| Formula | Symmetry | Functional | Average Bader volume per Ca atom [Å^3] | Average Bader volume per Ag atom [Å^3] | Average Bader volume per Al atom [Å^3] |
|---|---|---|---|---|---|
| Ag1 Al3 Ca3 | No. 12 | r2SCAN | 16.2 | 33.0 | 33.2 |